Simulation summary

When Ag₂AlPd₈ in C2/m, #12 is calculated with r²SCAN, the mean Bader charge (Pd) is -0.26 e, the mean Bader charge (Ag) is 0.12 e and the mean Bader charge (Al) is 1.82 e. We ran r²SCAN on IrLiSn₄ in I4/mcm, #140 and found that its mean Bader charge (Li) is 0.86 e, its mean Bader charge (Ir) is -1.43 e and its mean Bader charge (Sn) is 0.14 e. We ran r2SCAN+rVV10 on AlInSe₂Te₂Zn in P1, #1 and found that its mean Bader charge (Zn) is 0.70 e, its mean Bader charge (In) is 0.97 e, its mean Bader charge (Al) is 2.11 e, its mean Bader charge (Te) is -0.83 e and its mean Bader charge (Se) is -1.06 e. We ran r²SCAN on FeGe₃Sc in Pbcm, #57 and found that its mean Bader charge (Sc) is 1.52 e, its mean Bader charge (Fe) is 0.13 e and its mean Bader charge (Ge) is -0.55 e. We ran r²SCAN on Fe₂HfIn in Pmma, #51 and found that its mean Bader charge (Fe) is -0.42 e, its mean Bader charge (Hf) is 1.33 e and its mean Bader charge (In) is -0.50 e. When O₁₂P₄Sb in P1̄, #2 is calculated with r²SCAN, the mean Bader charge (Sb) is 2.77 e, the mean Bader charge (P) is 3.86 e and the mean Bader charge (O) is -1.52 e. When Mg₄PdPt in C2/m, #12 is calculated with r²SCAN, the mean Bader charge (Mg) is 1.47 e, the mean Bader charge (Pd) is -2.73 e and the mean Bader charge (Pt) is -3.17 e. We ran r²SCAN on AgF₆IrNa in P3̄1c, #163 and found that its mean Bader charge (Na) is 0.91 e, its mean Bader charge (Ag) is 0.88 e, its mean Bader charge (Ir) is 2.12 e and its mean Bader charge (F) is -0.65 e. We ran r²SCAN on Zr2Ni2Bi in P4/mbm and found that its mean Bader charge (Zr) is 1.49 e, its mean Bader charge (Ni) is -1.13 e and its mean Bader charge (Bi) is -0.72 e. When Ga₂Rh₄Sr₃ in C2/m, #12 is calculated with r²SCAN, the mean Bader charge (Sr) is 1.31 e, the mean Bader charge (Rh) is -1.01 e and the mean Bader charge (Ga) is 0.07 e. We ran r²SCAN on CuPdPtTa in I4̄m2, #119 and found that its mean Bader charge (Ta) is 1.60 e, its mean Bader charge (Pd) is -0.52 e, its mean Bader charge (Pt) is -1.06 e and its mean Bader charge (Cu) is -0.02 e. When CuFe₃Zr₈ in C222, #21 is calculated with r²SCAN, the mean Bader charge (Zr) is 0.74 e, the mean Bader charge (Fe) is -1.48 e and the mean Bader charge (Cu) is -1.47 e. When C₈H₁₆N₂O₂S₂ in P2₁/c, #14 is calculated with r2SCAN+rVV10, the mean Bader charge (C) is 0.29 e, the mean Bader charge (H) is 0.17 e, the mean Bader charge (O) is -1.20 e, the mean Bader charge (N) is -1.30 e and the mean Bader charge (S) is 0.02 e. We ran r²SCAN on Ba₂La₂O₅ in Pnma, #62 and found that its mean Bader charge (Ba) is 1.53 e, its mean Bader charge (La) is 2.03 e and its mean Bader charge (O) is -1.42 e. We ran r²SCAN on BS₄Se₃Y₈ in R3̄m, #166 and found that its mean Bader charge (Y) is 1.74 e, its mean Bader charge (B) is -2.54 e, its mean Bader charge (Se) is -1.56 e and its mean Bader charge (S) is -1.66 e. When Ba₈HMg₄Sr in I4/m, #87 is calculated with r²SCAN, the mean Bader charge (Ba) is 0.77 e, the mean Bader charge (Sr) is 1.10 e, the mean Bader charge (Mg) is -1.59 e and the mean Bader charge (H) is -0.85 e.